Computed values

| Compound | Space group | System | Method | Remark | Result |
|---|---|---|---|---|---|
| AgCu2Al4 | R-3m, #166 | - | GGA-PBEsol | - | density of electronic states g(E) within roughly 0.2 eV on either side of the Fermi level 0.352 states/eV per atom |
| TaS2 | R-3m | +0.75% shear strain between [11-20] and [0001] | r²SCAN+D3(BJ) | - | density of electronic states g(E) within roughly 0.2 eV on either side of the Fermi level 0.503 states/eV per atom; mean Fermi velocity ⟨vF⟩ 5.321 10⁵ m/s; strain energy per atom 0.032 meV per atom; shear stress τ 0.070 GPa |
| Cd4SnSTe4 | R-3m, #166 | - | r²SCAN | - | density of electronic states g(E) within roughly 0.2 eV on either side of the Fermi level 0.132 states/eV per atom |
| FeZn | P4/mmm, #123 | - | optB88-vdW | - | density of electronic states g(E) within roughly 0.2 eV on either side of the Fermi level 0.472 states/eV per atom; mean Fermi velocity ⟨vF⟩ 4.774 10⁵ m/s; spin polarization near the Fermi level -34.95 %; maximum atom-resolved spin moment 2.356 μ_B |
| B2 IrAl | - | - | optB88-vdW | - | density of electronic states g(E) within roughly 0.2 eV on either side of the Fermi level 0.387 states/eV per atom |
| V4Mo3Rh | P4/mmm, #123 | - | WC | - | density of electronic states g(E) within roughly 0.2 eV on either side of the Fermi level 0.902 states/eV per atom |
| Pd2MnGa | Fm-3m | - | r²SCAN+SOC | - | density of electronic states g(E) within roughly 0.2 eV on either side of the Fermi level 0.426 states/eV per atom; maximum atom-resolved spin moment 4.064 μ_B; maximum absolute m_orb over all atomic sites 0.009 μ_B |
| SnV2S5Te | P3m1, #156 | - | LDA | - | density of electronic states g(E) within roughly 0.2 eV on either side of the Fermi level 0.575 states/eV per atom; spin polarization near the Fermi level -38.29 %; maximum atom-resolved spin moment 0.561 μ_B |
| Nb | Im-3m, #229 | - | GGA-PBEsol | - | density of electronic states g(E) within roughly 0.2 eV on either side of the Fermi level 1.520 states/eV per atom; mean Fermi velocity ⟨vF⟩ 5.637 10⁵ m/s |
| SnSiTe3 | P-31m, #162 | - | mTASK | - | density of electronic states g(E) within roughly 0.2 eV on either side of the Fermi level 0.346 states/eV per atom |
| Hf3S5Te | P3m1, #156 | +3% shear strain between [11-20] and [0001] | LDA | - | density of electronic states g(E) within roughly 0.2 eV on either side of the Fermi level 0.197 states/eV per atom |
| USi3 | Pm-3m, #221 | +1% biaxial strain in the (001) plane | HSE06 | - | density of electronic states g(E) within roughly 0.2 eV on either side of the Fermi level 0.535 states/eV per atom; mean Fermi velocity ⟨vF⟩ 4.969 10⁵ m/s; strain energy per atom 1.564 meV per atom; ⟨σ∥⟩ (tension positive) 1.996 GPa |
| ZrPt2SSe5 | P3m1, #156 | - | LDA | - | density of electronic states g(E) within roughly 0.2 eV on either side of the Fermi level 0.090 states/eV per atom |
| Ti3Rh4Ni | P4/mmm, #123 | - | MS1 | doubtful: the average over energy may be far from the value at the Fermi level itself, and can even change the other way | density of electronic states g(E) within roughly 0.2 eV on either side of the Fermi level 0.521 states/eV per atom |
| Sc6HfZrO2 | Cm, #8 | - | AM05 | - | density of electronic states g(E) within roughly 0.2 eV on either side of the Fermi level 1.152 states/eV per atom |
| LaCo2 | Fd-3m, #227 | spins ferromagnetic | GGA-PBEsol | doubtful | density of electronic states g(E) within roughly 0.2 eV on either side of the Fermi level 1.359 states/eV per atom; spin polarization near the Fermi level -13.79 % |